Formula & Symmetry & Case & Method & Remark & Result & lab value \\
\hline
tetragonal AlHSe & P4$_{2}$/mmc, no. 131 & - & a fit to the RPA's screening (on r2SCAN's bands) & - & inverse screening length 1.24 Å⁻¹ & - \\
tetragonal lithium titanium oxide (LiTiO$_{2}$) & I4$_{1}$/amd, no. 141 & (001) facet & r²SCAN & - & specific surface energy 0.99 J/m2 & - \\
tetragonal silver cadmium tin telluride (Ag$_{2}$CdSnTe$_{4}$) & I-4, no. 82 & temperature: 600, carriers: electrons, doping: 19 & r²SCAN & - & AMSET peak σS² along the most favourable axis divided by σS² along the least favourable axis at equal n-type doping and 600 K 1.7; peak n-type ZT at 600 K with an assumed lattice thermal conductivity 0.24; electron DP constant 4.5 eV; AMSET input high-frequency relative permittivity 11.3; ε$_{s}$ (AMSET input) 13.7 & - \\
rhombohedral Mg$_{2}$SeS & R3m, no. 160 & - & r²SCAN & - & modulus of rigidity (G) 19 GPa; modulus of elasticity 52 GPa & - \\
rhombohedral calcium titanate & R-3, no. 148 & - & r²SCAN & - & modulus of rigidity (G) 66 GPa; modulus of elasticity 173 GPa & CaTiO3 (perovskite, Pnma): shear modulus = 104 GPa (isotropic aggregate value) \\
triclinic nickel oxide (Ni$_{9}$O$_{10}$) & P-1, no. 2 & - & r2SCAN+U & - & ΔH$_{f}$ -1.14 eV/atom & - \\
orthorhombic yttrium titanium oxide (Y$_{2}$Ti$_{3}$O$_{9}$) & P2$_{1}$2$_{1}$2$_{1}$, no. 19 & - & r²SCAN & without LO-TO splitting & highest optical phonon frequency at Γ 870 1/cm & - \\
H8SiBC4N & P-1 & - & r2SCAN+D4 & - & ΔH$_{f}$ 0.03 eV/atom & - \\
cubic intermetallic ScTc$_{2}$ & Fd-3m, no. 227 & - & r²SCAN & - & B$_{0}$ 200 GPa & - \\
tetragonal barium nickel oxide (Ba$_{4}$NiO$_{5}$) & P4/nmm, no. 129 & - & r²SCAN & - & B$_{0}$ 87 GPa & - \\
tetragonal cesium erbium aluminum oxide (Cs$_{2}$ErAlO$_{4}$) & I-4, no. 82 & - & PBE0, of the electrons alone, at long wavelengths & - & linear birefringence 0.014; optical index n 1.717 & - \\
cubic Cs$_{2}$NaP$_{3}$O$_{9}$ & P2$_{1}$3, no. 198 & temperature: 300 & Boltzmann equation in PET-MAD, on a structure that the potential relaxed and DFT didn't & - & orientationally averaged κ$_{ph}$ at T = 300 K from the BTE with MLIP force constants 0.41 W/m-K; lattice thermal conductivity (LTC) along the highest-LTC direction, MLFF-based BTE, 300 K 0.41 W/m-K; lowest principal lattice thermal conductivity (LTC) at 300 K from a phonon BTE calculation with a machine learning potential (MLP) 0.41 W/m-K; max/min LTC anisotropy at 300 K (MLIP-BTE) 1.00; average isotopically pure lattice thermal conductivity at 300 K (BTE, machine-learning potential) 0.41 W/m-K; MLIP-BTE average phonon linewidth normalized by frequency at 300 K 6.60 % & - \\
orthorhombic intermetallic Fe$_{4}$GaAl$_{3}$ & Pmmm, no. 47 & - & r²SCAN & - & largest site-resolved magnetic moment 2.51 Bohr magnetons; saturation magnetic polarisation J$_{s}$ 0.00 T; absolute spin polarisation at the Fermi level 0.00 % & - \\
monoclinic AlRh$_{3}$Ir$_{8}$V$_{12}$O$_{48}$ & C2/m, no. 12 & - & r2SCAN+U & - & modulus of rigidity (G) 54 GPa; modulus of elasticity 140 GPa & - \\
tetragonal palladium gallium arsenide (Pd$_{5}$GaAs) & P4/mmm, no. 123 & (111) facet & r²SCAN & - & specific surface energy 1.45 J/m2 & - \\
D022 TaNi3 & I4/mmm & (001) surface, no spin & r²SCAN & - & specific surface energy 2.79 J/m2 & - \\